First-principles data

Calculations on Pt2SSeTe2 (Pm, monoclinic) (-2% (001) biaxial strain) with rev-vdW-DF2 yield a longest S–neighbour distance in the first coordination sphere of 2.502 Å and a perpendicular strain ε$_⊥$ along the (001) normal of 1.498 %.
Calculations on CdHg2S3 (Cm) (-1% biaxial strain in the (100) plane) with DFT (PBEsol) yield a longest S–neighbour distance in the first coordination sphere of 2.544 Å and a perpendicular strain ε$_⊥$ along the (100) normal of 0.965 %.
Calculations on S$_8$Sn$_3$V (P2/m, monoclinic) (+1.5% uniaxial strain along [100]) with PBE+D3(BJ) yield a longest S–neighbour distance in the first coordination sphere of 2.618 Å and an avg. transverse strain ε$_T$ of -0.540 %.
With DFT (PBE), we obtain for TaNbS5 (Amm2) (at 3 GPa) a longest S–neighbour distance in the first coordination sphere of 2.538 Å and a (V − V$_0$)/V$_0$ of -3.881 %.